First-principles data

When the gas-phase reaction La(OMe)3 + H2O → La(OH)(OMe)2 + MeOH is calculated with ωB97M-V//PBE0-D3(BJ) (remark: not checked against measurements; the saddle lies below the separated products; the reactants first form a complex; the barrier from the reactants' complex may be much higher), the Gibbs energy of activation at 298 K and 1 bar (one step, from separated reactants) is -21 kJ/mol, the Gibbs energy of activation at 500 K and 1 bar (one step, from separated reactants) is 10 kJ/mol and the Gibbs energy of activation at 700 K and 1 bar (one step, from separated reactants) is 39 kJ/mol.